Simulation summary

When the reaction Al(CH3)2Cl* → Al(CH3)Cl* + CH3* on Al-terminated γ-TiAl(110) precovered with 6.6 I per nm² (A = 1.37 nm²) is calculated with rev-vdW-DF2 (remark: the saddle has no imaginary mode on a rigid slab; the surface itself rearranges; the layer rearranges into a higher form than its reference, and a lower one may exist; may include a further rebuilding of the surface), the breaking Al-C bond distance at the TS is 2.43 Å, the Bader charge on the adsorbate in the transition state (net) is -1.04 e and the zero-point energy correction to the forward activation energy is 0.02 eV.
When the reaction between surface-bound Al(C$_2$H$_5$) and H that leaves Al and C$_2$H$_6$ adsorbed on a NiAl(100) surface terminated by aluminum is calculated with rev-vdW-DF2, the breaking Al-C bond distance at the TS is 2.21 Å, the C···H distance in the TS geometry (bond making) is 1.52 Å, the magnitude of the TS imaginary frequency with the slab atoms held fixed is 1377 1/cm, the Bader charge on the adsorbate in the transition state (net) is -0.37 e and the zero-point energy correction to the forward activation energy is -0.03 eV.
We ran rev-vdW-DF2 on the reaction Al(C$_2$H$_5$)* → Al* + C$_2$H$_5$* on Al-terminated Ni$_2$Al$_3$(10$\bar{1}$1) (remark: the barrier may be too low, as DFT didn't follow the whole path) and found that its breaking Al-C bond distance at the TS is 2.43 Å, its magnitude of the TS imaginary frequency with the slab atoms held fixed is 51 1/cm, its Bader charge on the adsorbate in the transition state (net) is -0.57 e and its zero-point energy correction to the forward activation energy is -0.05 eV.
When Al(CH$_3$)F(a) → AlF(a) + CH$_3$(a) on the platinum (111) surface is calculated with rev-vdW-DF2, the breaking Al-C bond distance at the TS is 2.84 Å, the magnitude of the TS imaginary frequency with the slab atoms held fixed is 44 1/cm, the Bader charge on the adsorbate in the transition state (net) is 1.31 e and the zero-point energy correction to the forward activation energy is -0.01 eV.